Simulation summary

Q: What does r²SCAN+U give for Co₃La₄O₉ (space group Pnma)?
A: The bulk modulus B_0 is 114 GPa.